Calculated properties

Calculations on Cl diffusion along the coincidence interface of Mo(110) with Ti(0001) (matched at 15:14 surface cells, rotated by 0.4°, Ti strained by 1.4% and -0.6%) with RPBE (remark: the same calculation in r2SCAN missed its lab check; an idealized interface; metastable, as the host can rebuild around the defect; the defect probably lies lower away from the interface; not relaxed in its magnetic state; may depend on the cell's width; the interface's composition is only metastable; a lower structure of the clean boundary exists) yield an Em(Cl_i) along [1̄11], interstitial or interstitialcy of 3.05 eV.